[r²SCAN] amorphous In-Zn mixed oxide with a molar In-to-Zn ratio of 5:1, O atom (bonded to 4 In at 2.14 to 2.22 Å) (the lower in coupling of 2 such), defect-free quenched configuration #3 (remark: such values missed their lab check; a learned potential made the glass): quadrupole coupling C_Q of ¹⁷O = -1.87 MHz, field-gradient asymmetry η = 0.83
[r²SCAN] amorphous In-Ga-Zn-O (In:Ga:Zn = 3:2:1), O atom (bonded to 1 In and 2 Ga at 1.88 to 2.10 Å), defect-free quenched configuration #8 (remark: such values missed their lab check; a learned potential made the glass): quadrupole coupling C_Q of ¹⁷O = 4.14 MHz, field-gradient asymmetry η = 0.61